Formula & Case & Method & Remark & Result \\
\hline
C replacing O near the interface of an amorphous SiO2 layer on amorphous InGaZnO4 & 2.5 angstroms inside the InGaZnO4 (amorphous) from interface 2 & HSE & one site in one model; a metastable level; the glass itself may hold the carrier; includes a wider rearrangement of the stack; its depth differs with its charge; this method missed its lab check & trap energy ET − EV for the +1/0 transition, with respect to the a-InGaZnO4 valence band 2.20 eV; trap energy ET − EV for the -1/-2 transition, with respect to the a-InGaZnO4 valence band 1.72 eV \\
In_2 cluster on the bare buckled-dimer Si(100) surface in its p(2×2) cell & lowest total energy among the structures sampled, no cluster-surface reaction & rev-vdW-DF2 & the same calculation in r2SCAN+rVV10 missed its lab check & energy gain per atom on clustering of isolated adatoms (positive if clustering is favorable) 0.05 eV; E_(N−1) + E1 − EN (adsorbed clusters and isolated adatom) 0.10 eV; average binding energy per atom of the supported cluster, free-atom reference (positive = bound) 2.63 eV \\
CH3C(C)C(C)CH3* dissociation to CH3C(C)C(C)CH2* + H* on the RuAl(110) surface exposing both Al and Ru & - & optB88-vdW//rev-vdW-DF2 & not checked against measurements & surface reaction energy ΔE, each adsorbate in its own cell 0.33 eV \\
amorphous ternary oxide containing indium and gallium in a mole ratio of 1 to 5 & Ga atom (bonded to 4 O; to 5 O without the defect; 3.46 Å from the defect) at an O vacancy with one H 3.0 Å away (charge -1; as H on metal; the missing O was bonded to 3 Ga; the metals nearest to the vacant site are Ga at 1.4 Å, Ga at 1.7 Å, Ga at 2.2 Å, Ga at 3.5 Å and Ga at 3.5 Å) & r²SCAN & such values missed their lab check; a learned potential made the glass; metals trap two of the electrons, and in HSE06 such forms are almost never as stable as charge +1; includes a lasting rearrangement of the glass & ⁷¹Ga quadrupole coupling C_Q (eQV_zz/h) -18.4 MHz; ηQ 0.41 \\
single cobalt adatom on gold (111) subjected to 1.5% in-plane biaxial compression & - & transition-state theory on PBEsol with r2SCAN+rVV10's prefactor & not checked against measurements & k_hop per path along the easiest direction (T = 25 °C) 2.9e+10 s⁻¹; k_hop per path along the easiest direction (T = 100 °C) 7.3e+10 s⁻¹ \\
amorphous ternary oxide containing indium and zinc in a mole ratio of 2 to 1 & H atom (neighbours Zn at 1.73 Å (which has 4 O), In at 1.83 Å (4 O); nearest O at 2.24 and 2.63 Å) at an O vacancy with one H 2.6 Å away (charge 0; as H on metal; the missing O was bonded to 3 In and 1 Zn; the metals nearest to the vacant site are In at 1.8 Å, Zn at 1.9 Å, In at 2.2 Å, In at 2.7 Å and In at 3.4 Å) & r²SCAN & a learned potential made the glass; the structure isn't a minimum in HSE06; it may ionize in a larger cell; this form is never the stable one in HSE06 & spin-up minus spin-down s-electron count in the atomic PAW sphere 0.014 electrons \\
hydroxylated m-HfO2(-111) slab with 2.3 singly coordinated and 2.3 bridge-bonded OH groups per nm² of surface & Zr atom (in C9H17N2Zr; bonded to 2 N and 5 C, and to 2 O of the surface) of the adsorbed product of the step O-H* + ZrCp(NMe2)3 → O-Zr(C5H5)(NMe2)2* + HNMe2, coverage = 0.76/nm2 & r2SCAN ΔSCF on r2SCAN+rVV10 geometries & its lab check passed, but had no case like this; its calibration, in a metal, may not carry over; the product may have lower forms; less sure for a transition metal in a compound & Zr 3d5/2 BE (vs. E_vac of the adsorbate-free surface, one-point calibration to experiment) 186.10 eV \\
gallium arsenide (GaAs) & vacancy–oxygen defect pair (V_{Ga}–O_{As}), μ_tot(q = -1) = 1 μB, μ_tot(q = -2) = 0 μB & HSE & such values missed their lab check & free-to-bound emission linewidth at 0 K (electron capture in charge state -1) 0.15 eV; full width at half maximum of the emission band at 0 K for hole capture at charge -2 0.08 eV \\